formula; space group; system; theory; remark; result
ferroelectric o-phase (Pca21) Hf0.5Zr0.5O2 (111) layer between two grounded Ru (0001) contacts; -; 6 cation planes thick, ordered alloy, hcp Ru strained to fit the film, abrupt single-domain model, polarization counted from cubic fluorite, with 1/2 O removed and 1/2 N added for each outermost cation at its top interface, at the top electrode; PBEsol with a finer k-mesh on r²SCAN+rVV10 geometries; "the same calculation in r2SCAN+rVV10 missed its lab check; includes any change in the interface's bonding"; switching-induced shift of the electron injection barrier (P away from minus toward the electrode) 0.04 eV
methylated amorphous SiO2 (a model of SiOCH), with 2.8 Si-CH3 and 1.4 OH per nm²; -; reaction O-H* + SiH(NMe2)3 → O-SiH(NMe2)2* + HNMe2 (SiH(NMe2)3 = tris(dimethylamino)silane), 1.45 nm² cell, gas at 10 Pa; transition-state theory on r²SCAN+rVV10; "this method missed its lab check on sticking probabilities; a higher saddle may lie on the way; one patch of a glass that a learned potential made; the slab may have a lower form"; "Arrhenius activation energy of the reaction from the adsorbed state at 250 °C 0.57 eV; log10 A (s⁻¹), reaction from the adsorbed state, 250 °C 11.3; log10[k(250 °C)/s⁻¹] for the adsorbed precursor state reacting 5.8; base-10 logarithm of the reverse rate coefficient in s⁻¹ at 250 °C 10.1; log10 of the reaction probability at 250 °C -5.2"
OH-terminated α-Al2O3(0001) with 15.3 bridging OH nm⁻²; -; "band of the C-H stretch of CH bonded to two C and Hf (the higher in wavenumber of 2 such; 4 modes per cell) at the reacting site after the step O-H* + Hf(MeCp)2Me(OMe) → O-Hf(MeCp)2(OMe)* + CH4, supercell cross-section 1.4 nm²"; DFT (PBEsol); "such values missed their lab check in r2SCAN+rVV10; the product may have lower forms"; intensity-weighted band centre (harmonic) 3122 cm^-1
AlMe3 adsorbed on TiN(111), with a full layer of O in the places of the next N, and H on one O in three; -; coverage 1.08 × 10¹⁴ cm⁻², molecular state; vdW-DF2; "not checked against measurements; an idealized termination"; ΔE_ads relative to ½ Al2(CH3)6(g) -1.00 eV
TaN (tantalum(III) nitride); #187; substitutional Mo impurity at the Ta site (Mo_Ta); PBEsol on r²SCAN geometries; not checked against measurements; dissolution energy of Mo with elemental bulk Mo and Ta as reference states 1.35 eV
MgNi6Ge6; P6/mmm; r2SCAN structure; hybrid DFT (HSE06); -; "ρ₀λ product along a (constant mean free path approximation) 18.8 ×10⁻¹⁶ Ω m²; resistivity–mean free path product for transport along c, constant-λ approximation 8.30 ×10⁻¹⁶ Ω m²; ρλ (constant λ, from direction-averaged σ) 13.2 ×10⁻¹⁶ Ω m²"
ReNbSi; #189; crystal structure from r2SCAN; r²SCAN + SOC + Boltzmann transport with a constant relaxation time; "the same calculation in r2SCAN missed its lab check on Hall coefficients for a constant mean free path; so anisotropic that a polycrystal's value can lie far from the mean"; "ordinary Hall coefficient for B ∥ a and ωcτ ≪ 1 at 295 K (RH < 0 for electrons) -3.43 ×10⁻¹⁰ m³/C; ordinary weak-field Hall coefficient at 295 K with the field along the c axis (negative for electron-like carriers) -4.58 ×10⁻¹⁰ m³/C; low-field ordinary Hall constant at 295 K, averaged over field directions (positive if hole-like) -3.81 ×10⁻¹⁰ m³/C"
YRh2; Fd-3m; r2SCAN structure; DFT (PBEsol); -; mean Fermi velocity vF 4.25 ×10⁵ m/s